formula  symmetry  system  theory  result
monoclinic FNi₂O₁₁Re₃Ru  Cm, No. 8  -  DFT-r2SCAN  volume per atom 10.4 Å³ per atom
MgSb2  Immm  (103) surface  r2SCAN+rVV10  specific surface energy 0.42 J/m^2
Li2ZnOsO6  R3  -  r2SCAN+rVV10  net magnetization 0.00 Bohr magnetons per atom
W3Mo3Al2  R32  (11-20) surface  DFT-r2SCAN  specific surface energy 3.09 J/m^2
monoclinic CaO₈SrW₂  C2/m, No. 12  -  PBE0  calculated E_gap 7.33 eV
cubic MgS₂  Pa3̄, No. 205  -  evGW0  calculated E_gap 4.59 eV
Pb18PtZr5Ti12O54  Pm  -  DFT-r2SCAN  net magnetization 0.00 Bohr magnetons per atom
monoclinic Ge₂Pt₅Rh  Cm, No. 8  -  DFT-r2SCAN  volume per atom 15.1 Å³ per atom
monoclinic BaCuSe₃Y  P2₁/m, No. 11  -  DFT-r2SCAN  r2SCAN-calculated ε_inf 6.34
triclinic AlBMgO₄  P1, No. 1  -  DFT-HSE06  calculated E_gap 7.52 eV
rhombohedral Cu₂Ga₇Ir₃  R3m, No. 160  non-spin-polarized  DFT-r2SCAN  volume per atom 15.2 Å³ per atom
Ni4Pt3  R3  -  DFT-r2SCAN  net magnetization 0.64 Bohr magnetons per atom
triclinic CuKNaO₁₀Si₄  P1̄, No. 2  -  DFT-r2SCAN  elastic shear modulus 31 GPa; Young's modulus 76 GPa
Bi2NiO6  P-31m  -  r2SCAN+U  formation energy of a surface O vacancy 0.78 eV
CuScTi11O24  P-1  -  r2SCAN+U  net magnetization 0.00 Bohr magnetons per atom
AgMoO2(AsO4)  Pna21  -  r2SCAN+rVV10  bulk modulus K 55 GPa
monoclinic Cr₂Cs₂HfInSe₈  C2/m, No. 12  -  DFT-r2SCAN  volume per atom 30.8 Å³ per atom
tetragonal Mo₃Ta₂W₄  P4/nmm, No. 129  -  DFT-PBEsol  calculated E_gap 0.00 eV
cubic Al₃Ga₂LiO₈  P4₃32, No. 212  -  DFT-r2SCAN  E_form -2.83 eV atom⁻¹
monoclinic CO₄Si₃  C2/c, No. 15  (110) slab  DFT-r2SCAN  ionization potential 7.76 eV
orthorhombic AlISe  Pnma, No. 62  -  r2SCAN+rVV10  net magnetization 0.00 Bohr magnetons per atom
cubic Pt₇Zn  Fm3̄m, No. 225  neutral missing Pt atom (V_{Pt})  r2SCAN with the RPA's correction  RPA-corrected platinum vacancy formation energy 1.30 eV
monoclinic S₃Ti  P2₁/m, No. 11  -  DFT-r2SCAN  r2SCAN-calculated ε_inf 9.71
LiBaSr2CuSc2O5Te2  I-4m2  -  DFT-r2SCAN  bulk modulus K 81 GPa
orthorhombic GeNi₁₂Sn₂Zn₉  Pmm2, No. 25  -  DFT-r2SCAN  E_form -0.21 eV atom⁻¹
triclinic Bi₁₂In₁₉IrO₄₈  P1̄, No. 2  -  r2SCANh  volume per atom 14.7 Å³ per atom
rhombohedral Bi₇LaO₂₄SbSc₇  R3, No. 146  -  DFT-r2SCAN  E_form -2.51 eV atom⁻¹
orthorhombic PbS₄Sc₂  Pnma, No. 62  -  DFT-r2SCAN  calculated E_gap 1.91 eV
monoclinic F₉O₆Rb₅Ti₄  Cm, No. 8  -  the Bethe-Salpeter equation (on r2SCAN's bands)  BSE binding energy of the lowest singlet exciton 1.330 eV; energy of the first bright exciton relative to the lowest singlet exciton 192 meV; energy spacing from the lowest singlet exciton (S_1) to the first nondark one 159 meV; total oscillator strength of the lowest bright exciton 0.33 per nm³; f_osc (first bright exciton, optimal polarization) 1.0 per nm³
monoclinic Ac₂FLa₆NO₁₀  P2/m, No. 10  -  G0W0@r2SCAN  calculated G0W0 band gap 3.88 eV
BaV2O6  C222  -  DFT-r2SCAN  theoretical density 3.92 g/cm³; formation energy ΔE_cp relative to the most competing phases -12 meV per atom; cohesive energy E_c 6.00 eV atom⁻¹
tetragonal Co₂GeTeTi₂  I4̄2d, No. 122  -  DD-r2SCANH with spin-orbit coupling  calculated E_gap 1.48 eV